* gaseous Ir(N2)⁺, triplet, cation of: (dinitrogen)iridium: ωB97X-D3(BJ) Hirshfeld atomic charge of Ir 0.76 e, Hirshfeld charge on the dinitrogen ligand 0.24 e, integrated spin density on the Ir atom (Hirshfeld partitioning) 1.98, Hirshfeld spin population on the dinitrogen ligand 0.02